Crystal & System & Theory & Remark & Length of the shortest adsorbate-to-surface H-N bond [Å] \\
\hline
atomic H adsorbed on AlN(10-10), with one NH2 on each top Al and one H on each top N & coverage 1.08 per nm² & r2SCAN+rVV10 & a self-trapped state could be lower & 1.03 \\